Task: estimate the MACE-MPA-0 (machine-learned potential) result for monoclinic PbHgTe$_{2}$ (C2, monoclinic).
Answer: highest zone-centre vibration of the computed cell 131.7 cm⁻¹ and energy relative to the C2/m order -1.303 meV/atom

Q: What does DFT-LDA give for tetragonal AgRu (P4/mmm, tetragonal) (remark: doubtful)?
A: The magnetic moment is 0.0 μB/atom.

Task: estimate the PET-OMat-S (machine-learned potential) result for tetragonal TiNi$_{2}$Ga (P4/mmm, tetragonal) (with the lattice vectors of TiNi$_{2}$Al) (remark: without LO-TO splitting).
Answer: highest zone-center phonon 258 cm-1

Q: What does DFT (PBEsol) give for tetragonal LuVNO (P4/mmm, tetragonal) (+1.5% isotropic strain within the (001) plane)?
A: The volume is 12 Å³/atom.

Task: estimate the DFT (PBEsol) result for monoclinic Pb$_{8}$Cd$_{2}$SeS$_{5}$Te$_{4}$ (Cm, monoclinic).
Answer: formation energy -0.4 eV/atom

Q: What does DFT (PBEsol) give for orthorhombic Ta$_{6}$W$_{5}$Ru (Immm, orthorhombic)?
A: The density of states within about 0.4 eV of the Fermi level is 0.538 states/eV per atom.

Task: estimate the r2SCAN meta-GGA result for tetragonal AgCuMgSiS$_{4}$ (I-4, tetragonal).
Answer: volume 20 Å³/atom

Q: What does r2SCAN+D3(BJ) give for Ga5P2As2Sb (C2) (remark: doubtful: it includes the strain energy of another functional's geometry)?
A: The formation energy is -0.4 eV/atom.

Task: estimate the DFT (PBEsol) result for Mo3Co4Sn2 (P-3m1) (+1.12% shear strain between [1-100] and [0001]).
Answer: magnetic moment 0.6 μB/atom

Q: What does r2SCAN+SOC give for La6InGa2 (P-62m)?
A: The formation energy is -0.5 eV/atom.

Q: What does r2SCAN meta-GGA give for trigonal Hf$_{10}$In$_{6}$N (P-31m, trigonal)?
A: The density of states within about 0.4 eV of the Fermi level is 0.683 states/eV per atom.

Q: What does rSCAN give for BaCuZn2 (R-3m)?
A: The formation energy is -0.2 eV/atom.